We ran r2SCAN on Mg5Sb4 (#64) and found that its mean Bader effective charge Q_B of Mg is 1.57 e and its mean Bader effective charge Q_B of Sb is -1.97 e.